Compound; Case; Theory; Net spin on all the Al atoms [electrons]; Net spin on all the F atoms [electrons]; Net spin on all the O atoms [electrons]
theta-Al₂O₃; V_O–F_O, charge 0, spin 1/2, on the O site with 3 Al at a mean 1.83 Å and the O site with 3 Al at a mean 1.79 Å, about C1 symmetry; DD-PBE0 on HSE06 geometries; 0.69; 0.04; 0.27